Q: What does MS-PBEl give for the point defect Zr_{Ta} (site 2 of 2) in hexagonal CaO₁₁Ta₄ (space group P6₃22) (1 in 8)?
A: The cell spin magnetic moment is 1 μB and the largest on-site spin moment is 0.382 μB.

Task: estimate the TASK result for the point defect Ge_{N} in monoclinic zinc cyanamide (ZnCN₂) (space group C2) (1 in 16).
Answer: cell spin magnetic moment 1.004 μB and largest on-site spin moment 0.326 μB

Q: What does rMS-RPBEl give for the point defect In_{Fe} in monoclinic Br₆FeZr (space group C2/m) (1 in 4)?
A: The cell spin magnetic moment is 3.034 μB and the largest on-site spin moment is 3.558 μB.

Q: What does r²SCAN+D3(BJ)-ATM give for the point defect Bi_{Si} in zircon-type ZrSiO₄ (1 in 8)?
A: The cell spin magnetic moment is 1 μB and the largest on-site spin moment is 0.173 μB.

Q: What does PBEsol give for monoclinic Cu₂K₄RaRb₅Sb₄ (space group Cm) (middle pair) (remark: doubtful: the moment doesn't fit the electron count, so bands are partly filled on this k-mesh)?
A: The cell spin magnetic moment is 1.268 μB and the largest on-site spin moment is 0.070 μB.

Task: estimate the LDA result for the neutral point defect Ga_{Cr} in rhombohedral Cr₃GaSe₈Zn₂ (space group R3̄m) (28-atom cell) (remark: not the ground state).
Answer: cell spin magnetic moment 15 μB and largest on-site spin moment 3.289 μB

Task: estimate the mBJ result for the point defect C_{N} (site 2 of 3) in rhombohedral Al₅GaN₅P (space group R3) (1 in 10).
Answer: cell spin magnetic moment 1 μB and largest on-site spin moment 0.266 μB

Task: estimate the r²SCAN+rVV10 result for orthorhombic Co₃Ir₃W₂ (space group Amm2).
Answer: cell spin magnetic moment 11.84 μB and largest on-site spin moment 1.309 μB